Calculated properties

Q: What does r2SCAN+rVV10 give for a surface O atom (bonded to 2 Ta, and to Zr of the adsorbate; 1.7 Å below the adsorbate-free surface's top heavy atom) beside the adsorbed product of the step O-Zr(NMe2)3* + H2O → O-Zr(NMe2)2(OH)* + HNMe2 (earlier: Zr(NMe2)4 binds at O-H and loses NMe2 as HNMe2) on amorphous Ta2O5 with a surface OH density of 4.7 nm⁻² (at a coverage of 0.79/nm²) (remark: one small patch, and a learned potential made the glass; the surface is metastable, as it has a lower form; one NMe2 had taken a further hydrogen beforehand, which the equation doesn't show; the product may have lower forms)?
A: The min. O-Ta bond distance is 1.99 Å, the longest O–Ta bond length is 2.16 Å and the O(surface)-Zr(adsorbate) bond distance is 2.11 Å.